Computed values

compound & symmetry & case & functional & remark & result & measured \\
\hline
ordered Hf$_{0.5}$Zr$_{0.5}$O$_2$ & Pc, no. 7 & - & DFT-LDA & doubtful & mean electron mass 1.91 m_e & - \\
NbTa2C3 & P-3m1 & - & MACE-MPA-0 (machine-learned potential) & - & lowest optical phonon at the zone centre (negative if imaginary) 73.92 cm⁻¹ & - \\
GaAl2Sb3 & Imm2 & +1.5% uniaxial strain along [010] & MACE-MPA-0 (machine-learned potential) & - & energy relative to the unstrained cell 1.420 meV/atom; uniaxial stress, positive in tension 1.011 GPa & - \\
CdMnO$_2$ (cadmium manganese oxide) & R$\bar{3}$m, no. 166 & - & DFT (PBE) & - & lattice constant a 3.264 Å; lattice constant c 16.06 Å; density 6.700 g/cm³; mean distance to the nearest neighbour 2.274 Å; shortest distance from Mn to its first shell of neighbours 2.234 Å; longest distance from Mn to its first shell of neighbours 2.234 Å & - \\
Co$_3$NiSi$_8$ (cobalt nickel silicide) & Cmmm, no. 65 & - & DFT (PBEsol) & - & lattice constant a 7.519 Å; lattice constant b 10.65 Å; lattice constant c 3.764 Å; density 5.068 g/cm³; mean distance to the nearest neighbour 2.294 Å; shortest distance from Ni to its first shell of neighbours 2.322 Å & - \\
MoS2 & - & sheet & HSE06 hybrid DFT & - & calculated band gap 2.31 eV & - \\
BiRuFe$_2$O$_6$ (bismuth ruthenium iron oxide) & R3, no. 146 & at 2.5 GPa & DFT (PBEsol) & not the ground state & density of states within about 0.2 eV of the Fermi level 0.611 states/eV per atom; spin polarisation near the Fermi level -73.29 %; largest spin moment on one atom 3.480 μB & - \\
Ba$_2$TiPbO$_6$ (barium titanium lead oxide) & Amm2, no. 38 & (001) biaxial strain, ε = +1.5% & LDA+U & - & mean electron mass 0.39 m_e & - \\
ordered GeS$_{0.5}$Se$_{0.25}$Te$_{0.25}$ & Pm, no. 6 & uniaxial [100] strain of +2%, laterally clamped & HSE06@PBE & - & calculated smallest direct gap 1.316 eV & - \\
4H-zinc sulfide & P6$_3$mc, no. 186 & (0001) in-plane biaxial strain of +1.5%, no out-of-plane cell relaxation & HSE06@PBE & - & calculated band gap 3.44 eV & unstrained ZnS (4H, P63mc): band gap 3.85 eV \\
GaAlAs2 & P3m1 & - & DFT-LDA & - & lowest optical phonon at the zone centre (negative if imaginary) 60.88 cm⁻¹ & - \\
CaCu$_3$Zn$_2$ intermetallic & Cmmm, no. 65 & (010) biaxial strain, ε = -2% & DFT (PBE) & doubtful & strain normal to the (010) plane 2.124 % & - \\